Simulation summary

When the (11-20) surface plane of GaAlSb2 (R3m) (8.8 Å thin film) is calculated with r2SCAN, the EA is 4.0 eV. When a two-dimensional structure of CdTeMoO6 (P-421m) (2 layers thick) is calculated with PBEsol, the EA is 5.1 eV.